Calculated properties

formula & space group & method & result \\
\hline
La2NiMnO6 & C2/m & r²SCAN+U shifted to the HSE06 gap & refractive index at 589 nm (nearly perpendicular to the bc plane) 2.50; refractive index at 589 nm (along b) 2.52; refractive index at 589 nm (at 5° from c) 2.56 \\
TbBiI6 & C2 & r²SCAN+rVV10 shifted to the HSE06 gap & refractive index at 589 nm (perpendicular to the ab plane) 2.44; refractive index at 589 nm (along b) 2.51; refractive index at 589 nm (along a) 2.51 \\
GdHBrF & R$\bar{3}$m, rhombohedral & r²SCAN+rVV10 shifted to the HSE06 gap & refractive index at 589 nm (across c) 1.97; refractive index at 589 nm (along c) 1.88 \\
RaNb2O6 & P21/c & r²SCAN shifted to the HSE06 gap & refractive index at 589 nm (along b) 2.16; refractive index at 589 nm (along c) 2.16; refractive index at 589 nm (perpendicular to the bc plane) 2.25 \\